Compound  System  Method  Remark  Shortest hydrogen bond donated by surface O-H groups, H···N distance [angstrom]
pyridine adsorbed on α-cristobalite SiO2(101) with 2.4 OSiMe3 and 2.4 OH per nm²  coverage 0.61 per nm², intact  r2SCAN+rVV10  one of several forms of this termination  1.64